DFT results

Crystal, Case, Theory, Remark, "log10(reaction probability per collision from the gas) at 300 °C, site blocking by the layer ignored"
cleavage of CH3CH(CH3)OH* into CH3C(CH3)OH* and H* on the (0001) face of ruthenium predosed with 3.1 Me-amd per square nanometre, "1.59 nm² cell, Me-amd: N,N'-dimethylacetamidinate", harmonic transition-state theory on RPBE//rev-vdW-DF2, "the barrier may be too high, as the path starts above the reactants' lowest state; may be too fast, as any rise to the separated fragments isn't counted", -36.6
Mo(CH2CHCH2)4* → Mo(CH2CHCH2)3* + CH2CHCH2* on Mo(110) with 2.9 CH2CHCH2/nm² preadsorbed, in-plane cell area 1.75 nm², harmonic transition-state theory on r2SCAN+rVV10//rev-vdW-DF2, "the same calculation in rev-vdW-DF2 missed its lab check on clean surfaces' barriers; the layer rearranges into a higher form than its reference, and a lower one may exist; the search may have missed a lower arrangement of the layer; any barrier to entering the layer is left out; no saddle, and the path may rise further; may be too fast, as any rise to the separated fragments isn't counted", 0.0
the reaction Rh(C2H4)2(acac)* → Rh(C2H4)(acac)* + C2H4* on Rh(111) precovered with 10.2 H per nm², "1.57 nm² cell, acac: acetylacetonate", harmonic transition-state theory on RPBE//rev-vdW-DF2, "DFT didn't follow the whole path; may be too fast, as any rise to the separated fragments isn't counted", -16.6
cleavage of CH3CH(CH3)OH* into CH3C(CH3)OH* and H* on the (111) face of iridium predosed with 2.5 Me-amd per square nanometre, "1.61 nm² cell, Me-amd: N,N'-dimethylacetamidinate", harmonic transition-state theory on rev-vdW-DF2, "this method missed its lab check on clean surfaces' barriers; any barrier to entering the layer is left out; may be too fast, as any rise to the separated fragments isn't counted", -5.6